Simulation summary

| Crystal | Symmetry | Functional | Electron-phonon resistivity at 300 K [μΩ·cm] |
|---|---|---|---|
| Sr$_2$ZnAl$_6$ | C2/m | PBEsol | 22 |
| WNbGeSi$_3$ | Cm | PBEsol | 15 |